HSE run on Co4Cu3PtNi6 in P1 (remark: doubtful: it includes the strain energy of another functional's geometry) finished: ΔE_mix vs. C2/m Co2Pt2Ni3 and C2/m Co2Cu2Ni3 = -12.40 meV per atom